First-principles data

We ran r²SCAN on RhIr3S6 in R3 and found that its rigidity modulus is 93 GPa and its Young's modulus E is 236 GPa.
We ran r2SCAN+rVV10 on BaCoS₂ in P2₁/m and found that its theoretical density is 4.77 g/cm^3, its E_compound − E_competing phases is 36 meV/atom and its cohesive energy of the solid is 4.78 eV atom⁻¹.
When pyrite-type gold diantimonide is calculated with the RPA on formation and cohesion (on PBEsol's orbitals), the atomisation energy per atom within the random phase approximation (RPA) is 2.92 eV atom⁻¹ and the energy of formation from the elements within the RPA is -0.05 eV atom⁻¹. As measured, it has a formation enthalpy of -19.46 kJ/mol, or -0.06723 eV/atom (298 K).
We ran r²SCAN on FeMnS₂ in Pmn2₁ and found that its theoretical density is 3.48 g/cm^3 and its cohesive energy of the solid is 4.22 eV atom⁻¹.
When Cs4NaAu5 in Amm2 is calculated with r²SCAN, the theoretical density is 7.08 g/cm^3, the E_compound − E_competing phases is 68 meV/atom and the cohesive energy of the solid is 2.38 eV atom⁻¹.
When As₄O₁₂Si₃ in R3 is calculated with PBE, the magnetic moment per atom is 0.00 Bohr magnetons per atom.
When BRe₃ in C2/m (nonmagnetic calculation) is calculated with r²SCAN, the bulk elastic modulus is 382 GPa. In experiments on BRe3 (Cmcm), the bulk modulus is 409 GPa (high-pressure X-ray diffraction).
When AgTaCl6 in R3 is calculated with r2SCAN+rVV10, the theoretical density is 4.13 g/cm^3 and the cohesive energy of the solid is 3.82 eV atom⁻¹.